crystal  symmetry  theory  remark  result
MnFe3SiTe2Cl2  P3m1, No. 156  DFT (r2SCAN)  the magnetic order is undecided  magnetization 0.10 T; energy of the lowest non-ferromagnetic order relative to the ferromagnetic state 0.0 meV per magnetic atom
MnFeGe  P-62m  DFT (r2SCAN)  -  magnetization 1.54 T; energy of the lowest non-ferromagnetic order relative to the ferromagnetic state 48 meV per magnetic atom
Nb6O13  C2/m  DFT (r2SCAN)  -  magnetization 0.00 T; magnitude of the spin polarisation of the Fermi-level density of states 0.00 %
Bi2O3(SeO4)  P21/c, No. 14  r²SCAN+rVV10  -  magnetization 0.00 T